Calculated properties

Crystal & Space group & System & Method & Remark & Result & expt. \\
\hline
rhombohedral ReAg$_{2}$Cl$_{6}$ & R$\bar{3}$ & two-dimensional structure, 1 monolayer & rev-vdW-DF2 & - & magnetic moment per atom 0.33 μB per atom & - \\
(110) rocksalt PbSe surface & Fm$\bar{3}$m & 13.1 Å slab & HSE06@PBE & - & calculated E$_{g}$^dir 1.411 eV & bulk PbSe (rocksalt, Fm-3m): smallest direct gap 0.29 eV (300 K) \\
SnGeS2 & Pmc21 & sheet, 5 layers & rev-vdW-DF2 & doubtful: the gap is so narrow that the bands may be crossed or inverted & calculated E$_{g}$^dir 0.384 eV & - \\
rhombohedral NiAl & R$\bar{3}$m & iron incorporated on the nickel sublattice, in-plane biaxial strain of +1.6%, (0001) orientation (pseudocubic {111}), 1-in-16 substitution & PBE & - & substitutional energy 0.70 eV & - \\
monoclinic In$_{3}$Al$_{3}$Sb$_{3}$PAs$_{2}$ & Cm & - & PBEsol & - & volume 27.9 Å^3/atom & - \\
rhombohedral Zn$_{2}$NCl & R3m & two-dimensional structure, 2-layer slab & HSE06 & doubtful & E$_{vac}$ − E$_{CBM}$ 3.21 eV & - \\
PbSnSTe & R3m & (11-20) surface, 4.4 Å film & PBE & - & ⟨d$_{NN}$⟩ 2.746 Å; z$_{max}$ − z$_{min}$ of the slab's atomic positions 2.208 Å; shortest interatomic distance 2.619 Å & - \\
monoclinic La$_{2}$LuAlO$_{6}$ & C2/m & - & SevenNet-0 (machine-learned potential) & - & K$_{0}$ 155 GPa & - \\